Computed values

compound; space group; case; theory; remark; zero phonon line (hole capture at charge +2) [eV]; relaxation energy (hole capture at charge +2) [eV]; mean phonon energy (hole capture at charge +2) [meV]; lower bound on the Huang Rhys factor (hole capture at charge +2); classical barrier to nonradiative capture (hole capture at charge +2) [eV]
Li6Ho(BO3)3; P21/c; B interstitial (B_{i}); r2SCAN with HSE06 band edges; further charges may be stable; 3.50; 2.56; 94; 27.2; 0.09